VASP (PBE, k-mesh) run on NV defect in the −1 charge state in zinc-blende SiC with a cap of three tin atoms at a strain of (−2%, −2%, 0%) finished: zero-phonon line = 0.8604 eV, radiative time constant τ_R = 158 ns, linear Stark dipole along the z axis = 2.47 D
VASP (PBE, k-mesh) run on negatively charged NV center with a side-site germanium atom in diamond strained by (+2%, +2%, +2%) finished: zero-phonon line = 1.587 eV, Huang-Rhys (HR) factor S = 3.28, linear Stark dipole along the z axis = 1.77 D
ΔSCF with r²SCAN (spin-purified singlet) run on hBN with C on B(-1,-1) B(0,0) B(1,0) B(1,1) N(-1,-1) N(0,0) N(1,0) and Be on B(0,-1) at (0, +1)% strain finished: zero-phonon line = 2.690 eV
VASP (PBE, k-mesh) run on OV⁰ in 3C-SiC at (+2, +2, −1)% strain finished: zero-phonon line = 0.8962 eV, Huang-Rhys (HR) factor S = 0.915, linear Stark dipole along the z axis = -1.15 D